an O vacancy with added 2 H near the interface of amorphous Al2O3 on amorphous SiO2, 1.2 Å into the amorphous Al2O3 from interface 1 | r2SCAN meta-GGA (remark: one site in one model; the defect moves or rebonds away from this site; a nearby site is lower; a lower state of another sort isn't counted; not checked against measurements) | H binding energy, positive when bound, referenced to 2 separate H_i 2.1 Å into a-Al₂O₃, EF at the CBM of a-Al₂O₃: -0.63 eV